Compound	Symmetry	Functional	Result
Bi2PtSr	Cmmm	r²SCAN	volume 30 Å^3/atom
L12 GaFe3	Pm-3m	HSE03	magnetic moment 2.0 μB/atom